DFT results

AgPS₃ [C2/m], S 2p core level, reference: 2H-TaS2, in space group 194 | r2SCAN | binding energy from the valence band top: 161.78 eV | binding energy shift: 0.97 eV | initial state part of the shift: 0.27 eV | screening part of the shift: 0.69 eV
Zn₂BaSi₂O₇ [Cmcm], O 1s core level, reference: IrO2, in space group 136 | r2SCAN | binding energy from the valence band top: 529.13 eV | binding energy shift: -0.87 eV | initial state part of the shift: -3.39 eV | screening part of the shift: 2.52 eV
high-pressure clinoenstatite (magnesium metasilicate) [C2/c], Si 2p3/2 core level | HSE06 | binding energy from the valence band top: 99.05 eV
ZnMg₂O₃ [P3̄m1], Mg 2p core level, reference: magnesium, in space group 194 | r2SCAN | binding energy from the valence band top: 48.01 eV | binding energy shift: -1.49 eV | initial state part of the shift: -3.68 eV | screening part of the shift: 2.19 eV
defect chalcopyrite cadmium indium telluride, In 3d core level, reference: indium, in space group 139 | r2SCAN | binding energy from the valence band top: 444.16 eV | binding energy shift: 0.26 eV | initial state part of the shift: -0.35 eV | screening part of the shift: 0.62 eV
B1 lead telluride, Te 3d5/2 core level | HSE06 | binding energy from the valence band top: 568.77 eV
BaSi2O5 [Pnma], O 1s core level, reference: IrO2, in space group 136 | r2SCAN | binding energy from the valence band top: 529.21 eV | binding energy shift: -0.79 eV | initial state part of the shift: -3.72 eV | screening part of the shift: 2.93 eV
gamma-yttrium disilicate, Si 2p3/2 core level | HSE06 | binding energy from the valence band top: 98.33 eV
barium zirconium borate (BaZr(BO₃)₂) [R3̄], O 1s core level, reference: IrO2, in space group 136 | r2SCAN | binding energy from the valence band top: 528.86 eV | binding energy shift: -1.14 eV | initial state part of the shift: -3.51 eV | screening part of the shift: 2.37 eV
purpurite (manganese(III) phosphate), O 1s core level, reference: IrO2, in space group 136 | r2SCAN | binding energy from the valence band top: 529.83 eV | binding energy shift: -0.17 eV | initial state part of the shift: -2.26 eV | screening part of the shift: 2.09 eV
grattarolaite (Fe₃O₇P) [R3m], O 1s core level | r²SCAN+U | binding energy from the valence band top: 528.57 eV
corundum-type Ta₂Mg₄O₉, Ta 4f7/2 core level | HSE06 | binding energy from the valence band top: 22.52 eV
Cd₂TeSe [P4̄m2], Te 3d core level, reference: NiTe2, in space group 164 | r2SCAN | binding energy from the valence band top: 571.89 eV | binding energy shift: -0.73 eV | initial state part of the shift: -1.71 eV | screening part of the shift: 0.97 eV
β-tungsten trioxide [Pbcn], W 4f7/2 core level | HSE06 | binding energy from the valence band top: 32.51 eV
hematite (ferric oxide), O 1s core level, reference: IrO2, in space group 136 | r2SCAN | binding energy from the valence band top: 528.51 eV | binding energy shift: -1.49 eV | initial state part of the shift: -2.11 eV | screening part of the shift: 0.62 eV
Ag₃SbBr₂F₆ [C2/m], Sb 3d core level, reference: antimony, in space group 166 | r2SCAN | binding energy from the valence band top: 530.74 eV | binding energy shift: 2.54 eV | initial state part of the shift: 0.34 eV | screening part of the shift: 2.20 eV
Ag2SeO4 [Fddd], Se 3d5/2 core level | HSE06 | binding energy from the valence band top: 57.26 eV
Sm₂SiO₄Se [Pbcm], O 1s core level, reference: IrO2, in space group 136 | r2SCAN | binding energy from the valence band top: 530.81 eV | binding energy shift: 0.81 eV | initial state part of the shift: -1.17 eV | screening part of the shift: 1.98 eV
yttrium aluminum garnet (YAG), O 1s core level | HSE06 | binding energy from the valence band top: 526.58 eV
BaY2O4 [Pnma], Y 3d5/2 core level | HSE06 | binding energy from the valence band top: 152.96 eV
bixbyite In2O3 [Ia-3], O 1s core level | HSE06 | binding energy from the valence band top: 526.40 eV
PdSr₄O₆ [R3̄c], O 1s core level, reference: IrO2, in space group 136 | r2SCAN | binding energy from the valence band top: 527.92 eV | binding energy shift: -2.08 eV | initial state part of the shift: -3.12 eV | screening part of the shift: 1.04 eV
Ir2S3 [Pbcn], Ir 4f core level, reference: iridium, in space group 225 | r2SCAN | binding energy from the valence band top: 60.85 eV | binding energy shift: 0.05 eV | initial state part of the shift: -0.65 eV | screening part of the shift: 0.71 eV
stannite copper manganese tin sulfide [I4̄2m], Sn 3d core level, reference: white tin, in space group 141 | r2SCAN | binding energy from the valence band top: 486.28 eV | binding energy shift: 1.38 eV | initial state part of the shift: 0.75 eV | screening part of the shift: 0.63 eV